Simulation summary

According to LAK on r²SCAN geometries, a Ga atom (bonded to 5 O; 2.62 Å from the defect) at an O vacancy (charge 0; the missing O was bonded to 3 In and 1 Ga; nearest metals In at 1.6 Å, In at 2.2 Å, In at 2.5 Å, Ga at 2.6 Å and Zn at 3.4 Å) in low-density a-InGaZnO4 (ρ = 4.75 g/cm³) (remark: such values missed their lab check; a learned potential made the glass) has a ⁷¹Ga quadrupole coupling constant (C_Q) of -25.4 MHz.
At the DFT (r2SCAN) level, a Ga atom (neighbours O at 1.81, 1.82, 1.87 and 1.93 Å; nearest metal Ga at 2.91 Å; 3.95 Å from the defect) at an O vacancy (charge +2; the missing O was bonded to 4 In; nearest metals In at 2.1 Å, In at 2.2 Å, In at 2.5 Å, In at 2.7 Å and Ga at 3.7 Å) in amorphous ternary oxide containing indium and gallium in a mole ratio of 1 to 1 (remark: such values missed their lab check; a learned potential made the glass; the sign means little, as η is near 1) shows a ⁷¹Ga quadrupole coupling constant (C_Q) of 14.5 MHz and an EFG tensor asymmetry of 0.91.
At the HSE06 on r²SCAN geometries level, a Ga atom (bonded to 4 O; 4.00 Å from the defect) at an O vacancy holding two H (charge 0; as two H on metals; the missing O was bonded to 3 In and 1 Zn; nearest metals In at 2.1 Å, Zn at 2.3 Å, In at 2.5 Å, In at 2.6 Å and Zn at 3.4 Å) in amorphous indium gallium zinc oxide with an atomic ratio of In:Ga:Zn = 1:1:2 (remark: such values missed their lab check; a learned potential made the glass; includes a lasting rearrangement of the glass) shows a ⁷¹Ga quadrupole coupling constant (C_Q) of 15.5 MHz.
At the LAK on r²SCAN geometries level, a Ga atom (bonded to 4 O; 3.18 Å from the defect) at an O vacancy holding two H (charge +2; as one H on metal and a hydroxyl; the missing O was bonded to 2 In, 1 Ga and 1 Zn; nearest metals Zn at 2.0 Å, Ga at 2.1 Å, In at 2.5 Å, In at 2.9 Å and Ga at 3.2 Å) in amorphous In-Ga-Zn oxide (In:Ga:Zn = 1:2:1) (remark: such values missed their lab check; a learned potential made the glass) shows a ⁷¹Ga quadrupole coupling constant (C_Q) of 14.7 MHz.
At the HSE06 on r²SCAN geometries level, a Ga atom (bonded to 4 O at 1.79 to 1.90 Å) in amorphous In-Ga-Zn oxide (In:Ga:Zn = 2:3:1) (defect-free, quenched sample 2) (remark: such values missed their lab check; a learned potential made the glass) shows a ⁷¹Ga quadrupole coupling constant (C_Q) of 22.9 MHz.
According to LAK on r²SCAN geometries, a Ga atom (bonded to 5 O; 3.97 Å from the defect) at interstitial H (charge -1; as a hydroxyl; nearest metals Ga at 2.4 Å, In at 2.6 Å, In at 2.6 Å, Ga at 2.8 Å and In at 2.9 Å) in amorphous In-Ga oxide (In:Ga = 2:1) (remark: such values missed their lab check; a learned potential made the glass; metals trap two of the electrons, and in HSE06 such forms are almost never as stable as charge +1) has a ⁷¹Ga quadrupole coupling constant (C_Q) of -5.2 MHz.
According to HSE06 on r²SCAN geometries, a Ga atom (bonded to 4 O at 1.83 to 1.88 Å) in amorphous indium gallium zinc oxide with an atomic ratio of In:Ga:Zn = 5:1:3 (defect-free, melt-quenched sample 3) (remark: such values missed their lab check; a learned potential made the glass) has a ⁷¹Ga quadrupole coupling constant (C_Q) of 6.5 MHz.
At the LAK on r²SCAN geometries level, a Ga atom (bonded to 4 O; 3.21 Å from the defect) at interstitial H (charge -1; as a hydroxyl; nearest metals Zn at 2.5 Å, In at 2.7 Å, In at 2.7 Å, In at 2.9 Å and Ga at 3.1 Å) in amorphous indium gallium zinc oxide with an atomic ratio of In:Ga:Zn = 4:2:3 (remark: such values missed their lab check; a learned potential made the glass; it may ionize in a larger cell; metals trap two of the electrons, and in HSE06 such forms are almost never as stable as charge +1; the sign means little, as η is near 1) shows a ⁷¹Ga quadrupole coupling constant (C_Q) of 9.3 MHz.